Relaxed structures from a DFT study of Ti on Ga's site at the As core of the 30° Shockley partial in GaAs (F-43m)

They can include metastable forms and reference structures, such as a clean host or a free molecule. Learned potentials proposed many of the starting structures, and made any amorphous part.

The defect in the dipole's cell (As288Ga287Ti, charge -2, net moment 1 μB), relaxed in r2SCAN:
576
Lattice="21.4436 -19.6645 0.9696 20.3312 19.6645 -0.8532 0 0 16.0337" pbc="T T T"
As 12.502 9.414 -0.361
Ga 28.733 10.251 -0.291
As 17.195 6.129 -0.186
As 24.157 6.127 -0.152
Ga 19.513 6.938 -0.153
Ga 26.462 6.949 -0.206
As 19.491 9.392 -0.163
As 26.436 9.401 -0.209
Ga 14.833 10.219 -0.234
Ga 21.807 10.208 -0.156
As 14.857 12.679 -0.204
Ga 24.121 13.479 -0.15
Ga 24.219 3.674 -0.1
As 21.808 12.66 -0.119
Ga 17.189 13.489 -0.128
As 24.133 15.926 -0.071
Ga 22.025 0.399 0.041
As 17.248 15.943 -0.039
Ga 19.58 16.777 -0.008
As 12.831 -0.431 0.072
Ga 12.944 -2.877 0.238
Ga 26.86 -2.86 0.235
As 29.296 -6.941 0.402
Ga 10.704 -6.169 0.418
As 10.676 -3.739 0.382
As 31.642 -3.586 0.395
Ga 31.623 -6.07 0.495
As 8.399 -6.981 0.592
Ga 6.094 -2.887 0.746
Ga 33.998 -2.808 0.864
As 6.104 -0.442 0.971
Ga 3.888 0.426 0.992
As 41.203 -0.425 1.127
Ga 38.923 0.41 1.176
As 4.25 2.871 1.227
As 34.16 -0.366 1.283
Ga 6.644 3.653 1.31
As 6.652 6.123 1.392
Ga 34.491 3.748 1.507
As 34.532 6.19 1.533
Ga 8.995 6.919 1.557
Ga 11.331 10.252 1.618
As 9.356 -0.497 1.698
As 11.415 2.813 1.692
As 32.191 2.997 1.675
As 13.689 6.128 1.72
Ga 29.913 7.01 1.669
As 29.894 9.449 1.689
Ga 13.724 3.665 1.796
Ga 27.681 3.685 1.849
As 27.627 6.142 1.789
Ga 16.013 6.942 1.803
As 16.002 9.401 1.785
As 22.965 9.39 1.844
Ga 18.327 10.212 1.839
Ga 25.276 10.211 1.805
As 25.268 12.659 1.838
As 18.427 2.855 1.903
As 25.385 2.857 1.908
Ga 20.739 3.667 1.915
As 20.681 6.121 1.86
Ga 22.993 6.938 1.852
As 18.342 12.669 1.878
Ga 20.664 13.489 1.898
As 23.221 -0.422 2.042
As 30.042 -0.408 1.952
Ga 11.578 0.367 2.027
Ga 18.539 0.403 2.044
Ga 25.519 0.404 2.006
As 20.71 15.943 1.987
Ga 23.03 16.779 1.966
As 16.233 -0.412 2.065
As 18.732 -16.79 2.215
Ga 21.049 -15.964 2.187
As 21.044 -3.689 2.18
Ga 16.381 -2.862 2.188
Ga 23.355 -2.874 2.186
As 21.115 -13.507 2.258
Ga 16.504 -12.668 2.31
Ga 23.44 -12.694 2.273
As 16.507 -10.218 2.326
As 23.457 -10.235 2.294
Ga 18.817 -9.407 2.287
Ga 25.784 -9.426 2.34
As 18.793 -6.954 2.261
As 25.773 -6.966 2.307
Ga 14.144 -6.133 2.324
Ga 21.104 -6.142 2.252
As 14.086 -3.683 2.261
As 28.053 -3.682 2.282
Ga 30.372 -2.822 2.32
Ga 11.868 -9.392 2.44
As 11.838 -6.94 2.439
Ga 28.096 -6.14 2.378
Ga 9.493 -2.844 2.357
Ga 32.168 0.656 2.377
As 30.455 -10.264 2.488
As 32.794 -6.934 2.537
Ga 7.241 -6.182 2.617
As 7.244 -3.748 2.687
Ga 35.135 -6.15 2.759
As 35.188 -3.692 2.847
Ga 37.545 -2.891 2.945
Ga 7.46 0.385 2.928
As 2.815 -0.422 3.012
Ga 0.54 0.416 3.062
As 37.782 -0.438 3.162
Ga 35.503 0.364 3.251
As 7.775 2.82 3.349
As 35.619 2.853 3.46
Ga 33.38 7.007 3.548
Ga 10.152 3.573 3.623
As 10.163 6.066 3.602
Ga 31.086 3.853 3.688
As 31.053 6.268 3.676
Ga 12.488 6.925 3.699
As 12.495 9.403 3.651
Ga 28.741 10.237 3.717
As 14.921 2.85 3.838
As 28.844 2.864 3.84
As 17.189 6.122 3.823
Ga 26.467 6.954 3.799
As 19.491 9.391 3.845
As 26.436 9.404 3.798
Ga 14.826 10.218 3.777
As 14.847 12.682 3.808
As 21.917 2.851 3.928
Ga 17.243 3.665 3.888
Ga 24.219 3.671 3.906
As 24.162 6.125 3.853
Ga 19.51 6.936 3.857
Ga 21.809 10.211 3.853
As 21.818 12.666 3.89
Ga 17.18 13.487 3.886
Ga 24.133 13.49 3.863
As 24.172 15.945 3.944
As 19.752 -0.419 4.038
Ga 15.014 0.398 4.049
Ga 22.049 0.399 4.029
Ga 28.914 0.383 3.976
As 17.233 15.943 3.982
Ga 19.564 16.774 4.006
As 12.689 -0.429 4.131
As 26.631 -0.423 4.051
As 22.191 -16.786 4.186
Ga 17.582 -15.966 4.236
Ga 24.533 -15.966 4.198
As 17.567 -3.688 4.188
As 24.535 -3.698 4.214
Ga 19.869 -2.871 4.168
Ga 26.85 -2.868 4.25
As 17.647 -13.507 4.297
As 24.595 -13.507 4.283
Ga 19.96 -12.689 4.269
As 19.973 -10.232 4.288
Ga 15.35 -9.403 4.336
Ga 22.291 -9.418 4.293
As 15.323 -6.956 4.311
As 22.272 -6.963 4.265
Ga 24.592 -6.153 4.295
Ga 17.627 -6.139 4.261
Ga 12.91 -2.87 4.265
Ga 26.933 -12.702 4.351
As 13.045 -10.219 4.409
As 26.958 -10.235 4.362
As 29.3 -6.937 4.411
As 10.598 -3.623 4.435
As 31.658 -3.584 4.4
Ga 29.291 -9.414 4.465
Ga 10.663 -6.097 4.45
Ga 31.629 -6.068 4.502
As 8.387 -6.985 4.604
Ga 6.16 -2.901 4.743
Ga 34.037 -2.845 4.857
Ga 32.251 0.652 4.86
As 6.351 -0.443 4.951
Ga 4.056 0.411 4.996
As 41.145 -0.426 5.156
Ga 38.862 0.413 5.218
As 4.244 2.872 5.237
As 34.372 -0.43 5.28
Ga 6.597 3.679 5.325
As 6.648 6.14 5.403
Ga 34.513 3.754 5.479
As 34.539 6.193 5.527
As 32.229 2.977 5.637
Ga 8.992 6.922 5.57
Ga 11.329 10.253 5.627
As 11.379 2.779 5.719
As 13.676 6.108 5.733
Ga 29.907 7.012 5.708
As 29.893 9.446 5.711
Ga 13.713 3.639 5.811
Ga 27.672 3.687 5.826
As 27.621 6.142 5.797
Ga 16.006 6.93 5.812
As 15.998 9.392 5.791
Ga 18.325 10.206 5.847
Ga 25.274 10.204 5.816
As 30.24 -0.35 5.947
As 18.438 2.854 5.907
As 25.378 2.855 5.915
Ga 20.747 3.668 5.922
As 20.684 6.121 5.866
Ga 22.995 6.936 5.857
As 22.964 9.388 5.852
As 18.344 12.662 5.883
As 25.262 12.651 5.855
Ga 20.665 13.486 5.904
As 16.29 -0.423 6.02
Ga 18.581 0.402 6.018
Ga 25.484 0.401 6.038
As 20.716 15.941 5.988
Ga 23.036 16.778 5.972
As 23.197 -0.427 6.057
As 18.72 -16.787 6.228
Ga 21.042 -15.962 6.201
As 14.11 -3.708 6.243
As 21.042 -3.692 6.186
Ga 16.4 -2.874 6.181
Ga 23.352 -2.878 6.195
Ga 11.602 0.361 6.23
As 21.11 -13.504 6.27
Ga 16.511 -12.667 6.313
Ga 23.435 -12.688 6.287
As 16.509 -10.219 6.33
As 23.457 -10.229 6.304
Ga 18.819 -9.408 6.294
As 18.793 -6.957 6.267
As 25.78 -6.957 6.317
Ga 14.159 -6.157 6.319
Ga 21.103 -6.145 6.26
As 28.075 -3.662 6.287
Ga 30.399 -2.784 6.319
Ga 11.878 -9.431 6.42
Ga 25.786 -9.419 6.355
As 11.861 -6.992 6.396
Ga 28.106 -6.125 6.386
As 30.453 -10.262 6.498
As 32.79 -6.934 6.548
Ga 7.236 -6.202 6.639
Ga 9.526 -2.989 6.592
As 7.228 -3.769 6.73
Ga 35.129 -6.148 6.779
As 35.172 -3.688 6.882
Ga 37.524 -2.878 6.964
As 2.853 -0.421 6.97
Ga 0.573 0.415 7.028
Ga 7.346 0.413 7.049
As 37.697 -0.418 7.214
As 9.525 -0.618 7.29
Ga 35.406 0.447 7.339
As 7.757 2.841 7.348
As 35.6 2.906 7.481
As 10.158 6.071 7.615
Ga 33.38 6.984 7.551
Ga 10.153 3.583 7.652
Ga 31.085 3.73 7.675
As 31.073 6.18 7.674
Ga 12.488 6.925 7.71
As 12.495 9.403 7.658
Ga 28.73 10.232 7.73
As 14.949 2.846 7.843
As 28.813 2.885 7.838
As 17.198 6.129 7.83
Ga 26.461 6.942 7.811
As 26.432 9.391 7.809
Ga 14.828 10.212 7.784
As 14.854 12.674 7.813
Ga 28.995 0.44 7.911
As 21.919 2.85 7.938
Ga 17.259 3.675 7.892
Ga 24.221 3.672 7.915
As 24.156 6.124 7.863
Ga 19.516 6.94 7.864
As 19.492 9.394 7.854
Ga 21.809 10.209 7.862
As 21.811 12.662 7.902
Ga 17.186 13.486 7.889
Ga 24.124 13.483 7.877
As 19.746 -0.42 8.047
As 26.696 -0.411 8.029
Ga 15.207 0.402 8.037
Ga 22.038 0.397 8.043
As 17.246 15.942 7.977
As 24.145 15.932 7.96
Ga 19.578 16.776 8.01
As 12.963 -0.465 8.113
As 22.194 -16.787 8.194
Ga 24.53 -15.967 8.219
As 17.57 -3.692 8.193
As 24.541 -3.691 8.221
Ga 19.87 -2.872 8.175
Ga 17.583 -15.959 8.253
As 17.643 -13.501 8.31
As 24.594 -13.508 8.292
Ga 19.958 -12.686 8.282
As 19.973 -10.229 8.299
Ga 15.346 -9.416 8.343
Ga 22.292 -9.416 8.305
As 15.323 -6.968 8.318
As 22.274 -6.959 8.275
Ga 17.626 -6.144 8.268
Ga 24.595 -6.148 8.304
Ga 12.985 -2.925 8.27
Ga 26.858 -2.86 8.251
Ga 26.932 -12.708 8.374
As 13.04 -10.238 8.413
As 26.956 -10.239 8.376
As 29.295 -6.939 8.421
As 31.64 -3.585 8.412
Ga 29.288 -9.416 8.476
Ga 10.737 -6.302 8.455
Ga 31.622 -6.068 8.513
As 10.754 -3.898 8.455
As 8.398 -7.003 8.616
Ga 6.116 -2.897 8.767
Ga 33.997 -2.806 8.88
As 6.165 -0.437 8.992
Ga 3.922 0.419 9.037
As 41.207 -0.426 9.143
Ga 38.926 0.411 9.191
As 34.157 -0.363 9.299
As 4.232 2.869 9.256
Ga 6.607 3.646 9.366
As 6.648 6.117 9.423
Ga 34.49 3.751 9.524
As 34.528 6.193 9.549
Ga 8.99 6.916 9.588
Ga 11.328 10.25 9.636
As 11.432 2.793 9.712
As 32.19 2.997 9.692
As 13.692 6.123 9.738
Ga 29.911 6.998 9.687
As 29.898 9.433 9.707
Ga 13.744 3.661 9.813
As 27.624 6.134 9.807
Ga 16.017 6.942 9.82
As 16.002 9.4 9.801
Ga 25.278 10.211 9.823
As 9.586 -0.637 9.864
As 18.445 2.857 9.917
As 25.382 2.855 9.925
Ga 20.751 3.673 9.93
Ga 27.679 3.679 9.866
As 20.687 6.125 9.875
Ga 22.998 6.941 9.868
As 22.968 9.392 9.861
Ga 18.327 10.212 9.856
As 18.341 12.668 9.895
As 25.275 12.658 9.86
Ga 20.662 13.488 9.917
As 30.039 -0.408 9.97
Ga 18.615 0.407 10.049
Ga 25.516 0.401 10.022
As 20.707 15.942 10.003
Ga 23.025 16.778 9.991
As 16.341 -0.424 10.062
As 23.217 -0.422 10.058
Ga 11.788 0.368 10.073
As 18.731 -16.788 10.235
Ga 21.05 -15.963 10.214
As 21.043 -3.688 10.195
Ga 16.424 -2.877 10.199
Ga 23.354 -2.874 10.202
As 21.112 -13.506 10.279
Ga 16.502 -12.668 10.328
Ga 23.438 -12.695 10.301
As 16.505 -10.219 10.343
As 23.455 -10.235 10.315
Ga 18.815 -9.407 10.304
As 18.791 -6.954 10.278
As 25.77 -6.967 10.329
Ga 14.173 -6.169 10.335
Ga 21.103 -6.141 10.269
As 14.14 -3.72 10.275
As 28.049 -3.681 10.3
Ga 30.37 -2.821 10.337
Ga 11.895 -9.475 10.449
Ga 25.783 -9.429 10.37
As 11.895 -7.052 10.447
Ga 28.093 -6.139 10.397
Ga 9.586 -3.034 10.424
Ga 32.165 0.657 10.394
As 30.451 -10.266 10.507
As 32.792 -6.936 10.553
Ga 7.249 -6.183 10.643
As 7.262 -3.749 10.718
Ga 35.133 -6.151 10.775
As 35.186 -3.692 10.862
Ga 37.542 -2.891 10.96
As 2.827 -0.428 11.039
Ga 7.485 0.318 10.985
Ga 0.552 0.413 11.075
As 37.778 -0.437 11.174
Ga 35.5 0.368 11.266
As 7.818 2.773 11.354
As 35.615 2.858 11.479
As 10.17 6.058 11.617
Ga 33.383 6.996 11.577
Ga 10.188 3.56 11.66
Ga 31.084 3.851 11.707
As 31.053 6.265 11.696
Ga 12.492 6.926 11.716
As 12.496 9.404 11.665
Ga 28.74 10.232 11.734
As 17.201 6.131 11.838
Ga 26.467 6.951 11.817
As 26.437 9.399 11.815
Ga 14.827 10.219 11.793
As 14.846 12.683 11.824
As 14.951 2.854 11.852
As 21.919 2.853 11.947
As 28.842 2.863 11.858
Ga 17.261 3.677 11.901
Ga 24.219 3.671 11.924
As 24.162 6.125 11.871
Ga 19.518 6.942 11.873
As 19.496 9.396 11.862
Ga 21.812 10.214 11.87
As 21.821 12.667 11.907
Ga 17.179 13.488 11.902
Ga 24.135 13.496 11.881
Ga 15.166 0.404 12.032
Ga 28.91 0.382 11.995
As 17.23 15.943 11.997
As 24.178 15.944 11.957
Ga 19.56 16.774 12.022
As 12.907 -0.436 12.104
As 19.765 -0.416 12.073
As 26.625 -0.423 12.071
Ga 22.057 0.4 12.055
As 22.196 -16.788 12.211
Ga 24.541 -15.975 12.246
As 17.579 -3.688 12.216
As 24.53 -3.695 12.233
Ga 19.878 -2.869 12.19
Ga 17.58 -15.964 12.255
As 17.642 -13.504 12.317
As 24.598 -13.514 12.308
Ga 19.956 -12.687 12.289
As 19.969 -10.229 12.308
Ga 22.287 -9.416 12.313
As 15.33 -6.962 12.341
As 22.268 -6.96 12.285
Ga 24.588 -6.15 12.314
Ga 17.632 -6.14 12.284
Ga 12.962 -2.893 12.26
Ga 26.846 -2.868 12.268
Ga 26.942 -12.726 12.396
As 26.96 -10.251 12.388
As 13.051 -10.236 12.449
Ga 15.351 -9.408 12.359
As 29.298 -6.939 12.427
Ga 10.727 -6.23 12.441
As 10.711 -3.81 12.426
As 31.656 -3.584 12.417
Ga 29.288 -9.416 12.484
Ga 31.628 -6.069 12.518
As 8.405 -6.995 12.621
Ga 6.152 -2.844 12.759
Ga 34.037 -2.845 12.874
Ga 32.25 0.652 12.878
Ga 4.106 0.371 13.026
As 6.407 -0.427 13.087
As 41.141 -0.426 13.164
Ga 38.86 0.413 13.229
As 34.371 -0.43 13.296
As 4.271 2.844 13.261
Ga 6.661 3.572 13.397
As 6.669 6.072 13.429
As 9.511 -0.61 13.549
Ga 34.511 3.755 13.504
As 34.538 6.195 13.56
Ga 8.994 6.915 13.584
Ga 11.329 10.252 13.642
As 11.424 2.79 13.734
As 32.228 2.977 13.656
As 13.693 6.123 13.744
Ga 29.907 7.014 13.727
As 29.895 9.448 13.73
Ga 13.728 3.658 13.819
Ga 27.671 3.688 13.845
As 27.621 6.143 13.816
Ga 16.016 6.941 13.826
As 16.004 9.4 13.807
Ga 25.28 10.215 13.831
As 18.44 2.858 13.928
As 25.377 2.857 13.935
Ga 20.748 3.671 13.941
As 20.687 6.125 13.884
Ga 22.998 6.941 13.875
As 22.969 9.393 13.869
Ga 18.328 10.21 13.863
As 18.344 12.665 13.899
As 25.278 12.662 13.866
Ga 20.664 13.487 13.919
As 30.239 -0.351 13.964
As 20.71 15.94 14.002
Ga 23.027 16.779 13.978
As 16.3 -0.415 14.071
As 23.193 -0.424 14.088
Ga 11.65 0.332 14.063
Ga 18.587 0.407 14.059
Ga 25.481 0.402 14.062
As 18.718 -16.788 14.245
Ga 21.041 -15.963 14.22
As 21.039 -3.688 14.213
Ga 16.405 -2.867 14.207
Ga 23.349 -2.875 14.217
As 21.109 -13.505 14.286
Ga 16.508 -12.664 14.336
Ga 23.435 -12.69 14.306
As 23.457 -10.23 14.321
Ga 18.815 -9.404 14.317
As 18.789 -6.952 14.295
As 25.779 -6.957 14.333
Ga 14.16 -6.146 14.344
Ga 21.1 -6.141 14.282
As 14.116 -3.697 14.276
As 28.074 -3.662 14.304
Ga 30.399 -2.785 14.336
As 16.506 -10.215 14.358
Ga 25.786 -9.42 14.371
Ga 28.106 -6.126 14.403
Ga 9.553 -2.886 14.409
As 30.454 -10.268 14.51
Ga 11.883 -9.432 14.463
As 11.87 -6.998 14.451
As 32.789 -6.934 14.563
Ga 7.251 -6.162 14.648
As 7.255 -3.729 14.728
Ga 35.129 -6.148 14.795
As 35.172 -3.689 14.898
Ga 37.524 -2.879 14.981
As 2.826 -0.424 14.972
Ga 0.558 0.416 15.038
As 37.699 -0.419 15.229
Ti 7.975 0.132 15.369
Ga 35.407 0.444 15.355
As 7.855 2.723 15.418
As 35.6 2.902 15.499
As 10.18 6.09 15.62
Ga 33.376 6.999 15.585
Ga 10.169 3.608 15.664
Ga 31.086 3.733 15.693
As 31.073 6.185 15.694
Ga 12.5 6.94 15.72
Ga 28.998 0.442 15.929
As 14.935 2.855 15.861
As 28.814 2.887 15.856
Ga 17.247 3.673 15.91
As 26.699 -0.411 16.047
Ga 15.104 0.403 16.047
As 21.915 2.852 15.959
As 19.726 -0.416 16.092
As 22.2 -16.788 16.207
Ga 24.545 -15.975 16.223
As 17.558 -3.683 16.228
As 24.542 -3.689 16.239
Ga 19.861 -2.868 16.202
Ga 17.582 -15.96 16.269
As 17.644 -13.502 16.327
As 24.6 -13.513 16.303
Ga 19.958 -12.686 16.298
As 19.974 -10.229 16.316
Ga 22.292 -9.415 16.32
As 22.275 -6.958 16.292
Ga 17.618 -6.135 16.295
Ga 24.596 -6.146 16.319
Ga 26.943 -12.719 16.371
As 26.96 -10.247 16.385
Ga 15.341 -9.402 16.369
As 15.313 -6.952 16.352
As 13.034 -10.218 16.461
Ga 29.29 -9.419 16.488
